| formula | symmetry | functional | permittivity at 633 nm (ε1) | permittivity at 633 nm (ε2) |
|---|---|---|---|---|
| Al4RhSrSi2 | P4/mmm | r2SCAN meta-GGA | 8.1 | 21 |
| Ga3PdRu2 | P4/mmm | r2SCAN meta-GGA | 5.5 | 12 |